DFT (LDA) predicts that CaAg2GeO4 in I222 has a mean density of states in a window of roughly ±0.2 eV centred on E_F of 0.074 states/eV per atom.